crystal; space group; method; remark; result
BiAlCl6; P21/c; r2SCAN+rVV10; -; "slope of Eg versus pressure -106 meV/GPa; computed bandgap volume deformation potential αV 0.97 eV; computed V(∂Eg^dir/∂V) 0.95 eV; bulk modulus −V(∂P/∂V) 9.2 GPa"
SrAgAu2Al2; P-3m1; r²SCAN; -; "average Bader charge of Sr 1.45 e; average Bader charge of Ag -0.33 e; average Bader charge of Au -2.11 e; average Bader charge of Al 1.55 e"
Mo12AlGe3; Pmmm; r²SCAN; -; "per-atom electron population of the occupied Ge(4p) states 2.8; centroid of the occupied Ge 4p PDOS (EF = 0) -4.44 eV"
Ba2MgAl7; P-4m2; r²SCAN; -; enthalpy of formation -0.26 eV atom⁻¹
Ti2V2Ir; I4/mmm; r²SCAN; -; "unscreened free-electron (Drude) plasma energy 3.29 eV; lowest plasmon energy 11.82 eV; αs (opaque sample) 40 %; fraction of daylight transmitted by a 10-nm-thick film 18 %; mean ε2 over 800–2500 nm (interband only, no Drude term) 51"
AuGeS; Amm2; r²SCAN; -; "CIELAB lightness 63; CIELAB red-green coordinate a* -8; b* (CIELAB color) -10; chroma C* 13"
NaIrF6; C2/m; r2SCAN shifted to the HSE06 gap; -; "refractive index in the long-wavelength limit 1.58; ε_inf 2.49; n at 589 nm 1.54; birefringence Δn at long wavelengths 0.017; birefringence value (Δn) at λ = 589 nm 0.208; direct absorption edge (α = 1 μm⁻¹) 2.00 eV"
KCuCoCl5; C2/c; r2SCAN+U+rVV10; -; Weiss constant θ -29 K
Ca2LaAg6; P6/mmm; r²SCAN; -; mean atomic volume 23.9 A^3/atom
Na2SnTeS4; I-4; r2SCAN+rVV10; -; "in-plane (ab) electron effective mass 0.51 m0; effective electron mass in the c direction 2.1 m0"
Pt8Zn2Si; C2/m; r²SCAN; -; "ωp 4.21 eV; square root of the mean-square Fermi velocity 4.36 ×10⁵ m/s; ρ0λ product 13.1 ×10⁻¹⁶ Ω m²; minimum plasma energy ħω_p 3.53 eV; maximum plasma energy ħω_p 4.57 eV; best-axis ρλ 11.1 ×10⁻¹⁶ Ω m²"
Sc5HfNi6; Immm; r²SCAN; -; "electric field gradient Vzz at Hf 1.30 ×10²¹ V/m²; Hf quadrupolar asymmetry parameter ηQ 0.19; abs(CQ) for Hf 106 MHz; max. NQR freq. (Hf) 22.6 MHz"
C2H4F2O6Pb2S2; C2/c; r2SCAN+rVV10; -; "electron density-of-states effective mass 6.2 m0; conduction-band effective DOS at 300 K 3.9e+20 cm^-3; energy offset of the second conduction band from the first 0.00 eV; effective mass of a hole (m*h) 2.9 m0; density-of-states mass md* for holes 4.2 m0; VB effective density of states at 300 K 2.1e+20 cm^-3"
BiGa2OF7; Imm2; r²SCAN; -; mean atomic volume 14.2 A^3/atom
Sc2CrAl3; P63/mmc; r²SCAN; metallic, and in good metals electrons carry most of the heat; "K/μ 1.18; P-wave velocity VP 7.63 km s⁻¹; transverse wave speed cT 4.82 km s⁻¹; mean acoustic wave velocity 5.30 km s⁻¹; Debye temperature 603 K; amorphous limit of the lattice thermal conductivity 1.4 W m⁻¹ K⁻¹"
Ti4O5; I4/m; HSE06; -; computed direct gap Eg^dir 1.53 eV